First-principles data

Calculations on NaHgH3 (Pm-3m, #221) with PBEsol yield an electronic DOS in a window of about ±0.4 eV centered on the Fermi energy of 0.109 states/eV per atom and a highest Gamma-point phonon wavenumber of the calculated cell of 1183 cm-1.

Calculations on molybdenum trioxide (Pm-3m, #221) with PBE+rVV10L (remark: doubtful) yield an electronic DOS in a window of about ±0.4 eV centered on the Fermi energy of 0.194 states/eV per atom.

With PBE+D3(BJ), we obtain for antimony at the sulfur position (SbS) (site 1 of 4) in TaMo3S8 (Imm2, #44) (Sb doping level: 6.25%) (remark: doubtful) an electronic DOS in a window of about ±0.4 eV centered on the Fermi energy of 0.363 states/eV per atom.

With revTPSS, we obtain for S substituting for P in WP (I41md) (1 in 18) an electronic DOS in a window of about ±0.4 eV centered on the Fermi energy of 0.505 states/eV per atom.

Calculations on PbSiGe2 (I-42d) with LAK yield an electronic DOS in a window of about ±0.4 eV centered on the Fermi energy of 0.053 states/eV per atom.

Calculations on indium at the aluminum position (InAl) in MoRu2Al (Fm-3m, #225) (site fraction 1/8) with AM05 yield an electronic DOS in a window of about ±0.4 eV centered on the Fermi energy of 0.775 states/eV per atom.

With r2SCAN, we obtain for oxygen at the nitrogen position (ON) in In2NAs (P3m1, #156) (site fraction 1/9) an electronic DOS in a window of about ±0.4 eV centered on the Fermi energy of 0.165 states/eV per atom.

With PBEsol, we obtain for carbon at the boron position (CB) in Pd3B (Pnma, #62) (C doping level: 25%) an electronic DOS in a window of about ±0.4 eV centered on the Fermi energy of 0.417 states/eV per atom.

Calculations on A15 trichromium silicide with PBEsol yield an electronic DOS in a window of about ±0.4 eV centered on the Fermi energy of 0.678 states/eV per atom.

Calculations on boron at the fluorine position (BF) in Li2F (P-3m1, #164) (site fraction 1/9) with PBE+D3(BJ) yield an electronic DOS in a window of about ±0.4 eV centered on the Fermi energy of 0.153 states/eV per atom.

With r2SCAN, we obtain for PtAuMg6 (P-6m2, #187) an electronic DOS in a window of about ±0.4 eV centered on the Fermi energy of 0.341 states/eV per atom.

With r2SCAN+rVV10, we obtain for copper at the nickel position (CuNi) (site 6 of 6) in PtNi3Ge2Si2 (Pm, #6) (Cu doping level: 8.33%) an electronic DOS in a window of about ±0.4 eV centered on the Fermi energy of 0.302 states/eV per atom.

Calculations on Cd substituting for Bi in Laves phase CsBi2 (Fd-3m) (1 in 16) with PBE (remark: doubtful) yield an electronic DOS in a window of about ±0.4 eV centered on the Fermi energy of 0.396 states/eV per atom.

Calculations on nitrogen at the oxygen position (NO) (site 2 of 4) in YBa2Cu3O7 (Pmmm, #47) (N doping level: 14.3%) with r2SCAN yield an electronic DOS in a window of about ±0.4 eV centered on the Fermi energy of 0.467 states/eV per atom.

Calculations on a neutral Au vacancy (next to 7 In and 1 Sb) in Au2In3Sb (R3m) (under +2% of biaxial strain in the (0001) plane (on the ordered crystal's own axes), 24-atom cell) with PBEsol (remark: doubtful) yield an electronic DOS in a window of about ±0.4 eV centered on the Fermi energy of 0.369 states/eV per atom.

With PBE, we obtain for rock-salt HfC (Fm-3m) (remark: doubtful) an electronic DOS in a window of about ±0.4 eV centered on the Fermi energy of 0.140 states/eV per atom.

Calculations on the neutral arsenic vacancy (VAs) in GaAlNAs (P3m1, #156) (36 atoms per supercell) with PBEsol yield an electronic DOS in a window of about ±0.4 eV centered on the Fermi energy of 0.140 states/eV per atom.

With PBE, we obtain for the neutral zirconium vacancy (VZr) in ordered Zr0.5Ti0.5N (P4/mmm, #123) (32 atoms per supercell) an electronic DOS in a window of about ±0.4 eV centered on the Fermi energy of 0.404 states/eV per atom.

With PBEsol, we obtain for Sc substituting for Ta in Ta2VC3 (I4/mmm) (25% Sc) an electronic DOS in a window of about ±0.4 eV centered on the Fermi energy of 0.423 states/eV per atom.

Calculations on chlorine at the nitrogen position (ClN) (next to 2 Hf and 4 Zr) in ordered Hf0.25Zr0.75N (Imm2, #44) (Cl doping level: 25%) with rev-vdW-DF2 yield an electronic DOS in a window of about ±0.4 eV centered on the Fermi energy of 0.400 states/eV per atom.

Measurements on unstrained Fe0.5Ni0.5 (alloy, Fm-3m) find an ordered moment of 2.54 μB (single crystal, for Fe, 300 K, disordered, neutron scattering). With WC, we obtain for L10 NiFe (P4/mmm, #123) (at a (001) biaxial strain of +0.75%) an electronic DOS in a window of about ±0.4 eV centered on the Fermi energy of 0.804 states/eV per atom, a spin polarization P close to the Fermi level of -31.25 % and a maximum local spin moment of 2.608 μ_B.

Calculations on the neutral selenium vacancy (VSe) (site 4 of 8) in Ta3MoSe8 (P1, #1) (24 atoms per supercell) with optB88-vdW (remark: doubtful) yield an electronic DOS in a window of about ±0.4 eV centered on the Fermi energy of 0.421 states/eV per atom.

Calculations on a neutral Ta vacancy in TaSTe (I-4m2) (24-atom cell) with AM05 yield an electronic DOS in a window of about ±0.4 eV centered on the Fermi energy of 0.507 states/eV per atom.

With LDA, we obtain for a neutral yttrium-on-gold antisite defect (YAu) in YAu4Ag (F-43m, #216) (24 atoms per supercell) an electronic DOS in a window of about ±0.4 eV centered on the Fermi energy of 0.416 states/eV per atom.